O vacancy with added H and F near the interface of HfO2/SiO2 on Si(001), d = 0.1 Å from interface 1 (upper Si(001)/a-SiO₂ interface) into amorphous SiO₂ by DFT (r2SCAN) (remark: one site in one model; shallow levels aren't counted) -> stable charge across the gap of Si 0.00 e
S_Si + H near the SiO₂/Si(001) interface, located in Si, interface 1 at a distance of 4.0 Å by DFT (r2SCAN) (remark: one site in one model; shallow levels aren't counted) -> stable charge across the gap of Si 1 e